Computed values

The reaction [C6H13BO2]* + Ru(tmm)(CO)3 → [C6H13BO2]Ru(tmm)(CO)2* + CO (Ru(tmm)(CO)3 = tricarbonyl(trimethylenemethane)ruthenium) at a full inhibitor layer of pinacolborane (bound by HBpin → HBpin*; 2.2 per nm²) on clean (100) surface of TiN (surface cell area 1.78 nm²) was studied in optB88-vdW//r2SCAN+rVV10 (remark: not checked against measurements; a structure isn't fully relaxed; from a constrained structure, not a true saddle; other bonds change too), where its apparent barrier (transition state vs. separated reactants) equals 3.37 eV and its ETS − EIS, with the adsorbed state as initial state (IS) equals 3.88 eV. H2O adsorbed on a full inhibitor layer of pyrrole (bound by pyrrole → C4H4N* + ½ H2; 4.7 per nm²) on bare (110) face of tungsten (surface cell area 1.48 nm²) was studied in rev-vdW-DF2//r2SCAN+rVV10 (remark: r2SCAN+rVV10 missed its lab check on layers' densities and losses), where its non-dissociative adsorption energy (negative if bound) equals -0.43 eV. The reaction O-[C4H12NSi]* + Hf(OiPr)4 → O-Hf(OiPr)3* + [C4H12NSi]OiPr (Hf(OiPr)4 = tetraisopropoxohafnium) at a full inhibitor layer of bis(dimethylamino)dimethylsilane (bound by SiMe2(NMe2)2 + H* → SiC4H12N* + C2H7N; 1.7 per nm²) on amorphous HfO₂ film surface with an areal OH density of 6.7/nm² (10 Pa gas pressure, 1.19 nm² cell) was studied in transition-state theory on rev-vdW-DF2//r2SCAN+rVV10 (remark: not checked against measurements; crowded by its periodic images; one patch of a glass that a learned potential made; with estimated vibrations), where its log10 of the net rate per site in s⁻¹ at 150 °C, ignoring competing reactions equals -20.2, its log10 of the net rate per site in s⁻¹ at 250 °C, ignoring competing reactions equals -17.2 and its log10 of the net rate per site in s⁻¹ at 350 °C, ignoring competing reactions equals -15.2. Within transition-state theory on rev-vdW-DF2//r2SCAN+rVV10, the reaction [C5H6O2]H* + Hf(OtBu)4 → [C5H6O2]Hf(OtBu)3* + tBuOH (Hf(OtBu)4 = tetrakis(tert-butoxo)hafnium) at a full inhibitor layer of acetylacetone (enol) (bound by Hacac → C5H7O2* + ½ H2; 2.5 per nm²) on bare (0001) face of ruthenium (10 Pa gas pressure, 1.57 nm² cell) (remark: not checked against measurements; with estimated vibrations) is found to have a log10[k_des(product) (s⁻¹)] at 250 °C of 9.2 and a log10 of the reaction probability at 250 °C of -9.2. Within r2SCAN+rVV10, the reaction Ru(tmm)(CO)3 → Ru(CO)3* + tmm* (Ru(tmm)(CO)3 = tricarbonyl(trimethylenemethane)ruthenium) at a full inhibitor layer of butanoic acid (bound by nPrCOOH → C4H7O2* + ½ H2; 6.1 per nm²), less one molecule per cell, on bare (111) face of copper (surface cell area 1.48 nm²) (remark: an unconfirmed saddle; the inhibitors move aside, over an unknown barrier) is found to have a d(Ru–C)_TS, shortest of 4 reacting pairs of 3.41 Å, a TS Ru–C distance (reacting, longest of 4) of 4.65 Å and a TS bond length of the reacting C–Cu pair of 3.01 Å. Within r2SCAN+rVV10, the reaction Ru(tmm)(CO)3 → Ru(tmm)(CO)2* + CO (Ru(tmm)(CO)3 = tricarbonyl(trimethylenemethane)ruthenium) at a full inhibitor layer of phenylphosphonic acid (bound by PhPO3H2 + OH* → PC6H6O3* + H2O; 3.4 per nm²) on amorphous SiO₂ film surface with an areal OH density of 4.1/nm² (surface cell area 1.45 nm²) (remark: not checked against measurements; from a constrained structure, not a true saddle; one patch of a glass that a learned potential made; the slab has a lower form) is found to have an apparent barrier (transition state vs. separated reactants) of 5.71 eV, an ETS − EIS, with the adsorbed state as initial state (IS) of 6.29 eV and an ETS(inhibited) − ETS(uninhibited), each at its best site of 4.67 eV.